Computed values

We ran HSE03 on HfCu2Al in P63/mmc and found that its electronic density of states near the Fermi level (within about 0.2 eV) is 0.262 states/eV per atom.

When the (001) surface of Rh5Pt4 in I4/mmm (3.8 Å film) is calculated with GGA-PBEsol, the electronic density of states near the Fermi level (within about 0.2 eV) is 1.850 states/eV per atom.